Calculated properties

Compound, Symmetry, System, Functional, Effective mass of electrons [m_0]
Cs2Rb2HgSb2, R-3m, "+2% biaxial strain in the (0001) plane, other dimensions held", DFT-PBEsol, 0.26